Computed values

wurtzite GaN (P63mc), interstitial N next to interstitial N, charge +1, spin 1/2, about C1 symmetry, nucleus: Ga with 4 N at 1.85 to 2.01 Å and 2 Ga at 2.72 to 2.73 Å, 1.85 Å from the atom with the most spin
functional: r2SCAN on HSE06 geometries
remark: the isotropic part lacks core polarization; in a test radical the isotropic part was over 25% off the all-electron value
⁶⁹Ga isotropic hyperfine coupling: 51.4 MHz
Ga-69 dipolar hyperfine constant A_dip (A∥ = A_iso + 2A_dip): 3.64 MHz

a-InGaO (In:Ga = 1:2), O atom (bonded to 1 In and 2 Ga; 3.90 Å from the defect) at an O vacancy holding one H (charge -1; as H on metal; the missing O was bonded to 2 In and 1 Ga; nearest metals Ga at 1.5 Å, In at 2.0 Å, In at 2.4 Å, Ga at 3.0 Å and Ga at 3.4 Å)
functional: r²SCAN
remark: not checked against measurements; a learned potential made the glass; metals trap two of the electrons, and in HSE06 such forms are almost never as stable as charge +1; without the cell's charged background, about 0.2 eV higher per unit of positive charge; with the core hole its sign may differ
initial-state contribution to the O 1s binding energy shift from the average over O atoms in the defect-free film: -0.15 eV
initial-state chemical shift of the O 1s XPS binding energy from the same atom's defect-free value: 0.05 eV

gas-phase dissociation SnH2Et → SnH2 + C2H5
functional: r2SCAN-D4//ωB97X-D3(BJ)
remark: not checked against measurements
bond dissociation energy D_0: 1.50 eV

Ru(EtCp)2/O3/H2 thermal ALD process for Ru on Ru(10-15), doses: 10 Pa for 2 s then 100 Pa for 10 s then 100 Pa for 10 s, with 5 s purges
functional: a mean-field microkinetic model on rev-vdW-DF2 (worse than guessing on published processes)
remark: this model missed its lab check; every site acts as a step edge in the model; the precursor already loosens a ligand as it lands; the model has no sink for the precursor's carbon, so any that stays limits growth; no growth of Ru; that may be false, as this functional puts deposition too far uphill
net areal density of Ru atoms added per cycle at 100 °C: 0.00 atoms/nm²

a-SiC:H with 42 at.% H (modeled as Si40C44H60), one triplet O2 molecule, at the bottleneck found in one amorphous cell, encircled by 9 Si and 9 C atoms, centered 1.55 Å from the closest unperturbed network atom, O and H making the closest contact at 1.79 Å
functional: PBE0-D3(BJ) on r2SCAN+rVV10 geometries
remark: not checked against measurements; the glass is a bond-switching model; the search can miss sites where the gas takes an electron or reacts
overall permeation barrier along the optimal minimum-energy path (MEP) through the glass, referenced to the isolated gas species: 1.67 eV
diffusion activation energy E_D (maximum along the most favourable pathway through the glass, measured from the most stable site): 1.92 eV

isolated Mg⁰–Pt⁰ atom pair, interaction energy as a fraction of the bare internuclear repulsion, lowest state identified
functional: scalar-relativistic r2SCAN
remark: not checked against measurements; lacks spin-orbit coupling, which matters here
screening function φ(0.9 Å): 0.0115
screening function φ(1 Å): 0.00810
screening function φ(1.1 Å): 0.00566
screening function φ(1.2 Å): 0.00388
screening function φ(1.3 Å): 0.00263
screening function φ(1.4 Å): 0.00174

a-GaZnO (Ga:Zn = 1:1), O atom (bonded to 2 Ga and 2 Zn; 3.90 Å from the defect) at interstitial H (charge -1; as a hydroxyl; nearest metals Ga at 2.2 Å, Ga at 2.4 Å, Zn at 2.4 Å, Zn at 2.6 Å and Zn at 2.7 Å)
functional: HSE06 on r2SCAN geometries
remark: such values missed their lab check; a learned potential made the glass; metals trap two of the electrons, and in HSE06 such forms are almost never as stable as charge +1; includes a lasting rearrangement of the glass; the sign means little, as η is near 1
C_Q (e²qQ/h) of ¹⁷O: 2.74 MHz

hydroxylated (101) surface of α-cristobalite SiO2, 4.9 OH nm⁻², all single silanols, reaction O-Hf(C5H5)(NMe2)2* + NH3 → O-Hf(NH2)(NMe2)2* + CpH (co-reactant's ligand exchange; following O-H* + HfCp(NMe2)3 → O-Hf(C5H5)(NMe2)2* + HNMe2; the grafted Hf is bonded to one O of the surface), surface supercell of 1.63 nm²
functional: transition-state theory on ωB97M-V//r2SCAN+rVV10
remark: r2SCAN+rVV10 missed its lab check on barriers; a barrierless path may exist; a higher saddle may lie on the way; the products lie above the transition state
log10 of the gas-surface reaction rate in s⁻¹ per free site at a reactant gas pressure of 1 Torr and 100 °C: -11.1
log10 of the gas-surface reaction rate in s⁻¹ per free site at a reactant gas pressure of 1 Torr and 200 °C: -8.2
log10 of the gas-surface reaction rate in s⁻¹ per free site at a reactant gas pressure of 1 Torr and 300 °C: -6.2
log10 of the gas-surface reaction rate in s⁻¹ per free site at a reactant gas pressure of 1 Torr and 400 °C: -4.9
common logarithm of the rate constant in s⁻¹ for the adsorbed reactant to cross the barrier at 100 °C: -8.7
common logarithm of the rate constant in s⁻¹ for the adsorbed reactant to cross the barrier at 200 °C: -4.2